Calculated properties

[HISS] In vacancy near the interface of HfO₂ on In-terminated InAs(001), 3.5 Å into the InAs from interface 2, the lower cation-terminated (001) face of InAs against HfO2, at a site bonded to 4 As (remark: one site in one model; a metastable level in HSE06; not converged with the cell's size; the same calculation in HSE06 missed its lab check): transition level above valence band of InAs (0/-1) = 0.41 eV